Computed values

Compound & Method & Reactant Y-O distance to the leaving group [angstrom] & Overall Wiberg-Mayer bond order between the leaving ligand and the rest of the complex & Relaxed bond stiffness (inverse compliance) of the bond being cleaved [N/m] & QTAIM charge of the leaving ligand in the reactant [e] & ΔE_elec for dissociation into unrelaxed fragments [kJ mol⁻¹] \\
\hline
gas-phase reaction YCl2(OH) → YCl2 + OH & PBE0-D3(BJ) & 1.974 & 1.03 & 353 & -0.71 & 536 \\
the gas-phase reaction Y(OH)3 → Y(OH)2 + OH & PBE0-D3(BJ) & 2.023 & 0.91 & 301 & -0.76 & 510 \\